Computed values

Q: What does r²SCAN give for In3Sr5 (space group I4/mcm, no. 140)?
A: The resistivity times mean free path along worst axis is 45.4 ×10⁻¹⁶ Ω m² and the spin polarisation of current is 23 %.

Q: What does r²SCAN+U give for CoSr2RbO4 (space group Cmcm, no. 63)?
A: The nearest neighbours (Co–O) is 1.80 Å, the nearest neighbours (Sr–O) is 2.46 Å and the nearest neighbours (Rb–O) is 3.06 Å.